crystal  symmetry  case  functional  result
fluorite-type ScH2  Fm-3m  -  r2SCAN  average Bader volume per Sc atom 10.7 Å3; average Bader volume per H atom 8.2 Å3
ZnSnBi2  I-42d  -  r2SCAN+rVV10  elastic shear modulus 19.2 GPa; E 50.0 GPa; Poisson ratio 0.30; density ρ 7.34 g/cc; K 42.2 GPa; universal anisotropy index A^U 0.73
Sr2Ca2Cu3GaO9  Ima2  -  r2SCAN  average Bader volume per Sr atom 16.0 Å3; average Bader volume per Ca atom 11.0 Å3; average Bader volume per Cu atom 10.0 Å3; average Bader volume per Ga atom 9.7 Å3; average Bader volume per O atom 13.1 Å3
InVSbO6  C2/c  -  r2SCAN+U  magnetic moment at the V site 0.81 Bohr magnetons
LiGdCl4  I41/a  155Gd Mössbauer spectrum  r2SCAN  Gd Mössbauer isomer shift with respect to a source in SmPd3 0.62 mm/s; Gd quadrupole coupling constant -0.25 mm/s; principal component of the electric field gradient at the gadolinium site -0.56 ×10²¹ V/m²; η_Q(Gd) 0.00
Ba12Pd5Au  C2/m  -  r2SCAN+rVV10  electronic DOS at the Fermi energy 0.58 per eV per atom
NiAuAl  I4mm  -  r2SCAN  ε_2 at 3 eV excluding the intraband (Drude) term 11; ε_2 at 5 eV excluding the intraband (Drude) term 6.5
Na3PbIn3O8  R-3m  -  r2SCAN  E_form -1.68 eV atom⁻¹
TlMoOI4  C2  -  r2SCAN+U+rVV10  cell volume per atom 32.2 Å³/atom
Zr6Nb2O17  C2  -  r2SCAN  average Bader volume per Zr atom 9.8 Å3; average Bader volume per Nb atom 8.8 Å3; average Bader volume per O atom 11.4 Å3
K4Tb3TmSe8  R-3m  -  r2SCAN+rVV10  distance to the convex hull 1 meV/atom; density ρ 5.24 g/cc
Tm3Ni6Ga2  Im-3m  -  r2SCAN  optical dielectric constant (real part, 633 nm) -15; ε_2 at 633 nm 30
Sc3Ga4Al2  C2/m  -  r2SCAN  optical dielectric constant (real part, 633 nm) 1.2; ε_2 at 633 nm 24
In4Ga2Bi  Cmmm  -  r2SCAN  band center ε_4p − E_F of occupied Ga states -3.76 eV; Bi 6s electron count per atom (filled states) 1.8; band center ε_6s − E_F of occupied Bi states -10.65 eV; Bi 6p electron count per atom (filled states) 3.1; band center ε_6p − E_F of occupied Bi states -2.69 eV
C2H8ClN5O  P-1  -  r2SCAN+rVV10  average Bader charge of C 1.41 e; average Bader charge of H 0.49 e; average Bader charge of O -1.24 e; average Bader charge of N -0.94 e; average Bader charge of Cl -0.76 e
Zr2TaZn  P4/mmm  -  r2SCAN  σ_abs/V for a small spherical nanoparticle in water at λ = 400–700 nm 14 μm²/μm³; σ_abs/V for a small spherical nanoparticle in water at λ = 700–1350 nm 6.5 μm²/μm³
Zr3CNS  P-3m1  -  r2SCAN  reflectance at 450 nm 42 %; reflectance at 550 nm 59 %; reflectance at 633 nm 64 %; reflectance at 650 nm 65 %
CoFeAlO4  P4122  -  r2SCAN+U  principal component of the electric field gradient at the aluminum site -0.51 ×10²¹ V/m²; η_Q(Al) 0.25; modulus of the aluminum nuclear quadrupole coupling e²Qq/h 1.82 MHz; highest NQR transition frequency for Al 0.538 MHz
CdGa2TeO6  C2/c  -  r2SCAN  principal component of the electric field gradient at the tellurium site -35.3 ×10²¹ V/m²; η_Q(Te) 0.53
MgMn2B6  Immm  -  r2SCAN  bulk modulus B 182 GPa
Hf3In  I4/mmm  -  r2SCAN  elastic tensor component C11 167 GPa; elastic tensor component C12 93.9 GPa; elastic tensor component C13 72.7 GPa; elastic tensor component C33 175 GPa; elastic tensor component C44 80.9 GPa; elastic tensor component C66 86.2 GPa
Y3RhIr2Ga2Sn  Amm2  -  r2SCAN  worst-axis ρ_0λ 31.5 ×10⁻¹⁶ Ω m²
EuPtCd  Pnma  -  r2SCAN  electronic DOS at the Fermi energy 0.58 per eV per atom
MoMnNi14  P4/mmm  -  r2SCAN  smallest nickel–nickel separation d_min 2.46 Å; shortest Mn–Ni bond length 2.50 Å; shortest Mo–Ni bond length 2.50 Å
HfGeMoO6  P42nm  -  HSE06  maximum absolute site-projected moment within Mo spheres 1.09 Bohr magnetons
La2NiAgC  P4/mmm  -  r2SCAN  ε_2 at 0.5 eV excluding the intraband (Drude) term 33; ε_2 at 0.75 eV excluding the intraband (Drude) term 27; ε_2 at 1 eV excluding the intraband (Drude) term 23; ε_2 at 1.25 eV excluding the intraband (Drude) term 20; ε_2 at 1.5 eV excluding the intraband (Drude) term 18; ε_2 at 2 eV excluding the intraband (Drude) term 14
Bi2O2(SeO4)  Ccce  -  r2SCAN  m_e* 0.50 m₀
AlVF5  Immm  -  HSE06  calculated lowest direct bandgap 4.45 eV
Sr2Ca3Au2  C2/m  -  r2SCAN  calculated VBM–CBM gap 0.00 eV
La4Pt2In5  P2/m  -  r2SCAN  calculated energy gap including spin-orbit interaction 0.00 eV
BaCaCrF7  P21/c  -  r2SCAN+U shifted to the HSE06 gap  long-wavelength index of refraction 1.52; electronic part of the relative permittivity (ε_el) 2.32; refractive index n (λ = 589 nm) 1.53; Δn (long-wavelength limit) 0.020; birefringence value (Δn) at λ = 589 nm 0.021; V_d 83
Li2UHf2Se6  C2/m  -  r2SCAN  magnetic moment at the U site 2.47 Bohr magnetons; magnetic moment at the Hf site 0.15 Bohr magnetons